First-principles data

Formula & Symmetry & System & Method & Remark & Result \\
\hline
VMg$_5$O$_6$ & C2/m & S$_{O}$ (site 2 of 2), 1 in 18 & DFT-r2SCAN & - & M$_{tot}$ per cell 9 μ_B; maximum atom-resolved spin moment 2.387 μ_B \\
InCo$_4$Mn & F$\bar{4}$3m & v$_{In}$[0], 24-atom cell & DFT-HSE06 & - & density of states within about 0.4 eV of the Fermi energy 0.423 states/eV per atom; near-E$_F$ spin polarization -35.32 %; maximum atom-resolved spin moment 4.139 μ_B \\
titanium monofluoride (TiF) & R$\bar{3}$m & nanosheet, 2 layers & r²SCAN+D3(BJ) & - & cleavage energy E$_{cl}$ 0.47 J/m^2 \\
Y$_5$As$_3$ & P$\bar{3}$1m & - & DFT-r2SCAN & - & lattice parameter a 8.503 Å; c-axis lattice parameter 6.122 Å \\
Cu$_2$NiIr(110) slab & P4mm & 7.4 Å film & DFT (LDA) & doubtful: it includes the strain energy of another functional's geometry & surface energy per unit area 2.98 J/m^2 \\
RhNaK$_2$F$_6$(110) slab & Fm$\bar{3}$m & 5.9 Å film & PET-OMat-S+D3(BJ) (machine-learned potential) & - & surface energy per unit area 0.61 J/m^2 \\
MnTiGe & Ima2 & Sc$_{Ti}$ (11-fold site), 1 in 12 & DFT-PBEsol & - & lattice parameter a 7.197 Å; unit cell dimension b 10.91 Å; c-axis lattice parameter 6.361 Å; average distance from the dopant site to its 11 nearest neighbors 2.746 Å; relative change in mean atomic volume 1.234 % \\
Ti2In & P63/mmc & neutral C interstitial, 36-atom cell & DFT-r2SCAN & - & density of states within about 0.4 eV of the Fermi energy 1.065 states/eV per atom \\